Computed values

Within HSE06, ZnB6N6 (Cm, No. 8) is found to have a calculated energy band gap of 2.40 eV.

Within HSE06, BeMgTe2 (I-42d, No. 122) is found to have a volume of 27.5 Å3/atom.

Within r2SCAN, Ti3Y2O9 (Pnma, No. 62) is found to have a volume of 11.7 Å3/atom.

the Ga18Zn3TaTi6 (0001) surface (R-3, No. 148) was studied in r2SCAN, where its Ead (intact H2, r2SCAN) equals -0.53 eV.

Within r2SCAN, Ho2ScRu2Si3 (Amm2) is found to have a volume of 18.2 Å3/atom.

ordered Mg0.5Zn0.5Te (I-42d, No. 122) was studied in r2SCAN, where its density equals 4.60 g/cm3, its energy relative to competing phases equals 14 meV per atom and its cohesive energy per atom equals 2.73 eV per atom.

GaNH2F2 (Pnma, No. 62) was studied in vdW-DF3-opt2, where its volume equals 9.9 Å3/atom.

Within r2SCAN+rVV10, Na2HgSiSe4 (I-4) is found to have a total magnetic moment per atom of 0.00 μ_B/atom.

Within PBEsol, Sc4As3Se (P-6m2, No. 187) is found to have a density of 5.00 g/cm3, an energy relative to competing phases of 39 meV per atom and a DOS at the Fermi level of 0.37 per eV per atom.

Ba3VSe5 (P63/mcm) was studied in r2SCAN+rVV10, where its ΔHf equals -1.88 eV per atom.

the Co2Fe3B2 (0 6 1) surface (Cmmm, No. 65) was studied in r2SCAN, where its electron work function equals 4.79 eV.

Within r2SCAN, VSeS (Imma, No. 74) is found to have a B0 of 55 GPa.

Within r2SCAN, Sn4Ru3Sb3 (Im-3m, No. 229) is found to have a volume of 20.7 Å3/atom.

ordered Mn2Ga0.5Al2.5 (C2/m, No. 12) was studied in r2SCAN, where its total magnetic moment per atom equals 1.15 μ_B/atom.

GdZn7Ni12O31F (Cm) was studied in r2SCAN+U (remark: the magnetic order is undecided), where its maximum on-site magnetic moment equals 6.78 μB, its magnetization equals 0.20 T and its energy change from FM to the most stable non-FM ordering equals 0.0 meV per magnetic atom.

AgTm6Te2 (P-62m, No. 189) was studied in PBEsol, where its modulus of rigidity (G) equals 38 GPa and its Young's modulus of elasticity equals 96 GPa.

Within r2SCAN+rVV10, CaP2O6N2H6 (P-3, No. 147) is found to have a modulus of rigidity (G) of 31 GPa and a Young's modulus of elasticity of 78 GPa.

Within band alignment in G0W0 (on r2SCAN's bands), the Ba6CaZrB6O18 (11-20) surface (R-3, No. 148) (remark: about 1.6 eV more on a face of like energy) is found to have a G0W0 ionization potential of the most stable surface of 5.58 eV and a G0W0 electron affinity of the most stable surface of -1.55 eV.

Interstitial H in GaAl6Sb7 (P63) was studied in the study of a defect (r2SCAN+rVV10, against HSE06's band edges), where its mid-gap defect formation energy in the most favourable chemical-potential limit equals 1.60 eV.

Mg2ZnBeTe4 (Pmn21) was studied in HSE06, where its calculated direct gap Eg^dir equals 2.85 eV.

the AlAu2O2 (01-15) surface (R-3m, No. 166) was studied in r2SCAN, where its surface formation energy equals 1.28 J/m^2.

MgSi2B12 (Cm, No. 8) was studied in r2SCAN, where its modulus of rigidity (G) equals 143 GPa and its Young's modulus of elasticity equals 334 GPa.

Within r2SCAN+rVV10, the InBa2As2F (1 1 0) surface (I-42d, No. 122) is found to have a surface formation energy of 0.67 J/m^2.

AuCsTeS2 (C2/m, No. 12) was studied in r2SCAN+rVV10, where its ΔHf equals -0.57 eV per atom.